DFT results

Calculations on the reaction SnS(g) + e⁻ → Sn⁺(g) + S⁻(g) + e⁻ with r2SCAN-D4//ωB97X-D3(BJ) (remark: not checked against measurements) yield a thermochemical threshold at 0 K of 10.04 eV.